GeHf2O6 (C222), (100) in-plane biaxial strain of +0.5%
functional: PBE
volume: 22.3 Å³/atom

iron cobalt indium silicide (Fe2Co4InSi) (R-3m)
functional: PBEsol
density: 8.682 g/cc
mean nearest-neighbour distance: 2.362 Å
a: 4.020 Å
cell length c: 20.11 Å
⟨d⟩ from the In site to its 14 NNs: 2.703 Å